Simulation summary

- an NbOI2-type monolayer of TaOFCl (Cl and F on alternate bridges, with the metals paired across Cl), in a form with no polar shift, on its own relaxed lattice: r²SCAN+rVV10 (remark: not checked against measurements; it has no polar well) E_rel (reference: polar structure) 0.0 meV per 8-atom cell
- NbOI2-type monolayer of NbOClI (Cl above, I below), paraelectric phase, fully relaxed: r²SCAN (remark: not checked against measurements) E_rel (reference: polar structure) 19.96 meV per 8-atom cell